First-principles data

TiV3Mo2Ru2N4 (space group C2)
functional: DFT-r2SCAN
density ρ: 8.030 g/cc
mean nearest-neighbor separation: 2.007 angstrom
unit cell dimension a: 5.832 angstrom
length of lattice vector b: 7.905 angstrom
c: 5.838 angstrom
interaxial angle β in the conventional cell: 90.27 °

ordered Cs$_{0.25}$K$_{0.75}$Cl (space group Cmmm, no. 65)
functional: DFT-PBEsol
ε$_s$: 6.0

PdSb2Zn (space group P-3m1)
functional: DFT-HSE06
D(E) averaged from about 0.2 eV below to about 0.2 eV above E$_F$: 0.333 states/eV per atom
average band velocity magnitude at E$_F$: 6.701 10⁵ m/s

ordered CsIn$_{0.5}$Ga$_{0.5}$H$_2$ (space group Amm2, no. 38)
functional: DFT (LDA)
remark: doubtful
electron band mass: 0.13 m0

NbRh (space group Cmmm)
functional: optB88-vdW
theoretical band gap E$_g$: 0.00 eV
measured: NbRh (L1_0, P4/mmm): band gap 0 eV (a metal, no gap)

NiPt$_3$Si$_8$ (space group Pm-3m, no. 221)
functional: DFT-PBEsol
lowest optical phonon frequency at Γ (imaginary shown as negative): 78.93 cm-1

HfZrTiSe$_6$ (space group P312, no. 149), at 1.5 GPa
functional: HSE06+D3(BJ)
V/N: 21.9 A^3/atom

Ti$_3$Ru$_2$PtFe$_3$Al$_3$ (space group Imm2, no. 44)
functional: DFT-PBEsol
D(E) averaged from about 0.4 eV below to about 0.4 eV above E$_F$: 0.755 states/eV per atom
isotropic shear modulus μ (Hill approximation): 111.0 GPa
E$_{VRH}$: 284.3 GPa
ω$_{max}$(Γ) of the simulation cell: 370.4 cm-1
excess enthalpy over a mechanical mixture of F-43m TiRuFeAl and F-43m TiPtFeAl: -55.56 meV per atom
Poisson's ratio ν$_H$ in the Hill approximation: 0.280

Hf$_6$C (space group P-31m, no. 162)
functional: DFT-r2SCAN
formation energy: -0.30 eV per atom

CaF2-type iron disilicide
functional: DFT-PBEsol
D(E) averaged from about 0.2 eV below to about 0.2 eV above E$_F$: 0.863 states/eV per atom
average band velocity magnitude at E$_F$: 4.117 10⁵ m/s

Hf$_2$MoCu (space group P4/mmm, no. 123)
functional: PET-MAD-S 1.6 (machine-learned potential)
V/N: 17.6 A^3/atom

Sr2SeH2 (space group I4/mmm), +6.75% shear strain between [110] and [001]
functional: DFT-r2SCAN
ε$_s$: 12.8

K4H4TeS3 (space group P1)
functional: DFT (LDA)
theoretical band gap E$_g$: 0.90 eV

vanadium diselenide (VSe$_2$) (space group R3m, no. 160), at 2 GPa
functional: r2SCAN+D3(BJ)
volume strain ε$_V$: -4.501 %

MnAs$_2$ (space group Pnnm, no. 58)
functional: PET-OMat-S (machine-learned potential)
V/N: 15.8 A^3/atom

Ba$_2$Zn$_4$BiP$_3$ (space group C222, no. 21)
functional: HSEsol
theoretical band gap E$_g$: 0.00 eV